Crystal & Space group & Case & Functional & Remark & Result \\
\hline
TiSnO₄ & Pbcn, no. 60 & - & r2SCAN meta-GGA & - & mass density 5.76 g/cm^3; energy relative to competing phases 39 meV atom⁻¹; E_coh 5.78 eV per atom \\
CsNiCuAs₂ & P4/nmm, no. 129 & - & r2SCAN meta-GGA & - & total magnetic moment per atom 0.00 μB/atom \\
alpha-VO(SO4) & P4/n & - & r2SCAN meta-GGA & the magnetic order is undecided & largest atom-resolved magnetic moment 0.71 Bohr magnetons; saturation magnetic polarisation Js 0.15 T; ferromagnetic stabilization energy relative to the lowest competing magnetic order 0.0 meV per magnetic atom \\
Sm6ReO12 & R-3 & - & r2SCAN meta-GGA & - & volume per atom 14.5 Å³ per atom \\
Ni(NO3)2 & P21/c & (110) surface & r²SCAN+U & - & ionization potential (IP) 7.96 eV \\
TaOsIrZn & P4₂/mmc, no. 131 & - & r2SCAN meta-GGA & - & formation energy from the elements -0.45 eV per atom \\
KRhSe₂ & R3̄m, no. 166 & - & G0W0@r²SCAN (with r²SCAN's spin-orbit coupling added) & - & computed G0W0+SOC direct band gap 1.58 eV; computed offset of the smallest direct gap above the band gap in G0W0 with SOC 0.16 eV \\
La₂MgGe₂ & P4/mbm, no. 127 & - & r2SCAN meta-GGA & - & total magnetic moment per atom 0.00 μB/atom \\
Rb₂Sc₆Te₉ & P6̄2m, no. 189 & - & r²SCAN+rVV10 & - & formation energy from the elements -1.44 eV per atom \\
β-trizinc diphosphate & P2₁/c, no. 14 & - & HSEsol & - & computed energy band gap 5.35 eV \\
WMoO₆ & P2₁/c, no. 14 & - & r²SCAN+rVV10 & - & computed energy band gap 1.41 eV \\
Lu2Ir3Al9 & Cmcm & (010) surface & r2SCAN meta-GGA & - & surface energy 1.74 J/m² \\
Sr₂ScAsO₆ & Fm3̄m, no. 225 & - & r2SCAN meta-GGA & - & shear elastic modulus 108 GPa; tensile modulus 267 GPa \\
Sc₂HfCO₂ & P6₃/mmc, no. 194 & (202̄1)-oriented surface & r2SCAN meta-GGA & - & surface energy 1.69 J/m² \\
LiNd₃CuHf(SO₄)₄(TeO₃)₄ & P1, no. 1 & - & r²SCAN+U & 4f moments left out; the magnetic order is undecided & largest atom-resolved magnetic moment 0.72 Bohr magnetons; saturation magnetic polarisation Js 0.02 T; ferromagnetic stabilization energy relative to the lowest competing magnetic order 0.0 meV per magnetic atom \\
Ag₄PbMg₁₃In₂Te₂₀ & I4̄, no. 82 & neutral silver vacancy defect, in the silver-rich limit & r²SCAN+rVV10 & - & formation enthalpy 1.15 eV \\
Na₂Ta₅N₈ & P2/m, no. 10 & (001)-oriented surface & r2SCAN meta-GGA & - & surface energy 0.91 J/m² \\
Zr₄Ta₉C₁₁ & P3̄m1, no. 164 & - & r2SCAN meta-GGA & - & formation energy from the elements -0.82 eV per atom \\
Chevrel-phase MgMo₃Se₄ & P1̄, no. 2 & - & r2SCAN meta-GGA & - & formation energy from the elements -0.79 eV per atom \\
Na₇Ir₈O₂₄ & R3, no. 146 & - & r2SCAN meta-GGA & - & mass density 6.88 g/cm^3; energy relative to competing phases 18 meV atom⁻¹; E_coh 4.53 eV per atom \\
Li₃Ti₃W₅Os₅Ir₃Si₈ & Amm2, no. 38 & - & r2SCAN meta-GGA & - & volume per atom 15.1 Å³ per atom \\
KBaRh₃PtBi₄ & P1̄, no. 2 & - & r²SCAN+rVV10 & - & volume per atom 24.6 Å³ per atom \\
tetragonal BaO2 & I4/mmm & - & the study of doping limits (r²SCAN, against HSE06's band edges) & - & VBM-referenced Fermi energy at the hole-doping limit 0.42 eV \\
SnGe₂₅Si₁₄ & P4̄, no. 81 & - & HSE06 with spin-orbit coupling & - & computed energy band gap 0.97 eV \\
Ho₃Cu₃AlSi₂ & Pnma, no. 62 & - & r2SCAN meta-GGA & - & formation energy from the elements -0.63 eV per atom \\
MgCdTe₂ & I4̄2d, no. 122 & antimony replacing tellurium & the study of a defect (r²SCAN+rVV10, against HSE06's band edges) & - & ΔEf of the defect at midgap under optimal growth conditions for its formation 0.93 eV \\
LiGdAg₁₅In₁₅Se₁₆S₁₆ & P2, no. 3 & - & r²SCAN+rVV10 & - & formation energy from the elements -0.60 eV per atom \\
BeSiP₂ & P4̄m2, no. 115 & - & r2SCAN meta-GGA & - & total magnetic moment per atom 0.00 μB/atom \\
TlDy₄In₃Se₈ & R3̄m, no. 166 & - & r²SCAN+rVV10 & - & formation energy from the elements -1.53 eV per atom \\
Ni₅BeGe₃ & P6₃/mcm, no. 193 & - & r2SCAN meta-GGA & - & compression modulus 181 GPa \\
CsNa₂P₁₁ & P2₁, no. 4 & - & HSE06 hybrid DFT & - & computed energy band gap 2.53 eV \\
Mg2CdZnTe4 & P-42m & - & r²SCAN+rVV10 & - & computed energy band gap 2.06 eV \\